Simulation summary

At the ωB97M-V//r²SCAN+rVV10 level, the reaction [C4H12NSi]* + CoCp(CO)2 → [C4H12NSi]Co(C5H5)(CO)* + CO (CoCp(CO)2 = dicarbonyl(cyclopentadienyl)cobalt) at a full inhibitor layer of bis(dimethylamino)dimethylsilane (bound by SiMe2(NMe2)2 + H* → SiC4H12N* + C2H7N; 2.1 per nm²), less one molecule per cell, on amorphous SiO2 with 4.1 OH/nm² (1.45 nm² supercell) (remark: not checked against measurements; its electronic state is in doubt; one patch of a glass that a learned potential made; the reference layer relaxed to a lower form; the slab has a lower form) shows an apparent barrier (transition state vs. separated reactants) of 0.89 eV and a barrier height measured from the adsorbed state of 1.61 eV. According to r²SCAN+rVV10, the reaction [C6H6N]* + Si(NCO)4 → NCO* + [C6H6N]Si(NCO)3 at a full inhibitor layer of aniline (bound by aniline → C6H6N* + ½ H2; 5.4 per nm²), less one molecule per cell, on bare Cu(111) (1.48 nm² cell) (remark: not checked against measurements; a higher saddle may lie on the way; a lower path may exist; an inhibitor lifts off the surface, over an unknown barrier; an unconfirmed saddle; its electronic state is in doubt; the true top may be higher) has an apparent barrier (transition state vs. separated reactants) of 0.96 eV and a barrier height measured from the adsorbed state of 1.43 eV. At the optB88-vdW//r²SCAN+rVV10 level, the reaction [C6H8]H* + RuO4 → [C6H8]ORuO2(OH)* at a full inhibitor layer of 1-hexyne (bound by BuCCH → C6H9* + ½ H2; 6.3 per nm²) on bare ruthenium(0001) (1.57 nm² supercell) (remark: not checked against measurements; an unconfirmed saddle) shows an apparent barrier (transition state vs. separated reactants) of 0.40 eV. At the HSE06-D3(BJ)//r²SCAN+rVV10 level, the reaction N-H* + APTES → N-Si(OEt)2(C3H8N)* + EtOH (APTES = (3-aminopropyl)triethoxysilane) on amorphous Si3N4 with 4.3 NH2 and 4.3 NH per nm² (1.16 nm² cell) (remark: r2SCAN+rVV10 missed its lab check on barriers; a higher saddle may lie on the way; an unconfirmed saddle; its edge-sharing tetrahedra may be unusually reactive; one patch of a glass that a learned potential made; the slab has a lower form) shows an apparent barrier (transition state vs. separated reactants) of 0.10 eV. At the optB88-vdW//r²SCAN+rVV10 level, the reaction O-[C3H9Si]* + HfI4 → O-HfI3* + [C3H9Si]I at a full inhibitor layer of (dimethylamino)trimethylsilane (bound by SiMe3(NMe2) + H* → SiC3H9* + C2H7N; 2.5 per nm²) on amorphous HfO2 with 6.7 OH/nm² (1.19 nm² supercell) (remark: not checked against measurements; one patch of a glass that a learned potential made) shows an apparent barrier (transition state vs. separated reactants) of 0.99 eV, a barrier height measured from the adsorbed state of 1.91 eV, a ΔE, separated reactants → adsorbed products of -0.78 eV and an energy of the separated products relative to the separated reactants of -1.07 eV. At the r²SCAN+rVV10 level, the reaction O-[C3H9Si]* + HfCl4 → O-HfCl3* + [C3H9Si]Cl at a full inhibitor layer of (dimethylamino)trimethylsilane (bound by SiMe3(NMe2) + H* → SiC3H9* + C2H7N; 2.8 per nm²) on OH-covered wurtzite CoO(0001) (5.7 bridging OH/nm²) as a model for the native oxide on Co (1.40 nm² supercell) (remark: not checked against measurements) shows an apparent barrier (transition state vs. separated reactants) of 0.67 eV and a barrier height measured from the adsorbed state of 1.01 eV. At the r²SCAN+rVV10 level, the reaction RuCpEt(CO)2 → Ru(C5H5)Et(CO)* + CO* (RuCpEt(CO)2 = dicarbonyl(cyclopentadienyl)(ethyl)ruthenium) at a full inhibitor layer of bis(dimethylamino)dimethylsilane (bound by SiMe2(NMe2)2 → SiC4H12N* + C2H6N*; 1.1 per nm²), less one molecule per cell, on clean TiN (100) facet (1.78 nm² supercell) (remark: not checked against measurements; an unconfirmed saddle; other bonds change too) shows an apparent barrier (transition state vs. separated reactants) of -0.66 eV, a barrier height measured from the adsorbed state of 0.43 eV and a ΔETS, inhibited minus uninhibited surface, each at its best site of -0.04 eV. According to ωB97M-V//r²SCAN+rVV10, the reaction N-H* + Ru(EtCp)2 → N-Ru(EtCp)* + EtCpH (Ru(EtCp)2 = bis(ethylcyclopentadienyl)ruthenium) at a full inhibitor layer of (dimethylamino)trimethylsilane (bound by SiMe3(NMe2) + H* → SiC3H9* + C2H7N; 2.5 per nm²), less one molecule per cell, on amorphous Si2N2O with 1.7 NH2, 3.4 OH and 3.4 NH per nm² (1.18 nm² cell) (remark: not checked against measurements; its edge-sharing tetrahedra may be unusually reactive; one patch of a glass that a learned potential made; the slab has a lower form) has an apparent barrier (transition state vs. separated reactants) of 2.40 eV, a barrier height measured from the adsorbed state of 3.32 eV, a ΔETS, inhibited minus uninhibited surface, each at its best site of 0.81 eV, a ΔE, separated reactants → adsorbed products of 1.76 eV and an energy of the separated products relative to the separated reactants of 2.57 eV. At the r²SCAN+rVV10 level, the reaction [C4H7O]* + MoCl5 → Cl* + [C4H7O]MoCl4* at a full inhibitor layer of butanal (bound by butanal → C4H7O* + ½ H2; 6.1 per nm²) on bare cobalt(0001) (1.47 nm² supercell) (remark: not checked against measurements; a structure isn't fully relaxed; the top may be a constrained point on the way into the layer; the true top may be higher) shows an apparent barrier (transition state vs. separated reactants) of 2.05 eV. According to rev-vdW-DF2//r²SCAN+rVV10, the reaction [C2H3O2]* + WF6 → F* + [C2H3O2]WF5* at a full inhibitor layer of acetic acid (bound by AcOH → C2H3O2* + ½ H2; 7.4 per nm²) on bare tungsten(110) (1.48 nm² supercell) (remark: not checked against measurements; a higher saddle may lie on the way; its electronic state is in doubt) has an apparent barrier (transition state vs. separated reactants) of 2.60 eV. At the optB88-vdW//r²SCAN+rVV10 level, the reaction AlCl3 → AlCl2* + Cl* at a full inhibitor layer of butanethiol (bound by BuSH → C4H9S* + ½ H2; 5.9 per nm²), less one molecule per cell, on bare molybdenum(110) (1.54 nm² supercell) (remark: not checked against measurements; the top may be a constrained point on the way into the layer) shows an apparent barrier (transition state vs. separated reactants) of 0.01 eV and a ΔETS, inhibited minus uninhibited surface, each at its best site of 2.42 eV. According to r²SCAN+rVV10, the reaction C4H9S* + H2O → BuSH + OH* at a full inhibitor layer of butanethiol (bound by BuSH + OH* → C4H9S* + H2O; 3.8 per nm²) on non-crystalline RuO2 skin on Ru(0001) carrying 3.8 OH groups per nm² (native oxide of ruthenium, modelled) (1.57 nm² supercell) (remark: this method missed its lab check on layers' densities and losses; a higher saddle may lie on the way; a structure isn't fully relaxed; one patch of a glass that a learned potential made) has an apparent barrier (transition state vs. separated reactants) of 1.01 eV. According to r²SCAN+rVV10, the reaction [C4H9S]* + MoO2Cl2 → Cl* + [C4H9S]MoO2Cl at a full inhibitor layer of butanethiol (bound by BuSH → C4H9S* + ½ H2; 5.7 per nm²) on bare iridium(111) (1.59 nm² supercell) (remark: not checked against measurements; from a constrained structure, not a true saddle; the top may be a constrained point on the way into the layer) has an apparent barrier (transition state vs. separated reactants) of 1.47 eV. At the ωB97M-V//r²SCAN+rVV10 level, the reaction O-H* + MoO2Cl2 → O-MoO2Cl* + HCl at a full inhibitor layer of (dimethylamino)dimethyl(octyl)silane (bound by SiMe2(nOct)(NMe2) + H* → SiC10H23* + C2H7N; 2.7 per nm²), less one molecule per cell, on amorphous Al2O3 with 7.2 OH per nm² (1.11 nm² cell) (remark: not checked against measurements; one patch of a glass that a learned potential made; the slab has a lower form; the top may be a constrained point on the way into the layer) shows an apparent barrier (transition state vs. separated reactants) of -0.39 eV.